Computed values

1. monoclinic ZrO2 (P21/c), Cl on O's site next to Ta on Zr's site, charge +1, spin 1/2, on the O site with 3 Zr at a mean 2.09 Å, about C1 symmetry, nucleus: Zr with 7 O at 2.04 to 2.32 Å, 4.0 Å from the atom with the most spin: r²SCAN on HSE06 geometries (remark: hardly checked against measurements for such a metal; the isotropic part lacks core polarization; in a test radical the isotropic part was over 25% off the all-electron value) Zr-91 spin-dipolar hyperfine constant A_dip (A∥ = A_iso + 2A_dip) 0.81 MHz